Simulation summary

We ran PBE+U on the sodium lithium chromium oxide NaLiCr₃O₇ (space group #6) and found that its net spin moment is 0.50 μB/atom. When the strontium nickel arsenide SrNi₂As₂ (space group #139) is calculated with DFT (PBE), the density of states N(E) averaged over approximately EF ± 0.2 eV is 0.640 states/eV per atom. When Ga₄TeSe₃ (space group #156) (+0.75% shear strain between [1-100] and [0001]) is calculated with HSE06@PBE, the computed direct band gap is 1.074 eV. When CuScSe2 (space group I-42d) is calculated with PET-OMat-S (machine-learned potential), the B0 is 58 GPa.